DFT results

formula & theory & remark & thermochemical reaction threshold ΔE(0 K) [eV] \\
\hline
gas-phase electron-impact dissociative ionization PHF + e⁻ → F⁺ + PH + 2e⁻ & PBE0-D3(BJ)//ωB97X-D3(BJ) & not checked against measurements & 22.04 \\
the gas-phase dissociative ionization e⁻ + Co(CO)(NO)(PF3) → Co(CO)(NO) + PF3⁺ + 2 e⁻ & ωB97M-V//ωB97X-D3(BJ) & not checked against measurements; spin-contaminated & 12.54 \\
gas-phase ion-pair formation e⁻ + Te(SiMe3)F → Te(SiMe3)⁺ + F⁻ + e⁻ & ωB97M-V//ωB97X-D3(BJ) & not checked against measurements & 7.99 \\
the gas-phase dissociative ionization e⁻ + SiMeI → SiMe⁺ + I + 2 e⁻ & r2SCAN-D4//ωB97X-D3(BJ) & not checked against measurements & 10.25 \\